Computed values

Cs2TlBi in P21/m by r²SCAN+rVV10 → ⟨V_Bader⟩(Cs) 46.0 Å^3, ⟨V_Bader⟩(Tl) 46.9 Å^3, ⟨V_Bader⟩(Bi) 59.2 Å^3